| formula | symmetry | method | result |
|---|---|---|---|
| Eu<sub>3</sub>Mg<sub>2</sub>Cu<sub>2</sub>P<sub>4</sub> | P-3m1 | PBEsol | bulk modulus K 73 GPa |
| AgErTe<sub>2</sub> | R-3m | HSE06 | maximum site-projected spin moment 3.011 μB |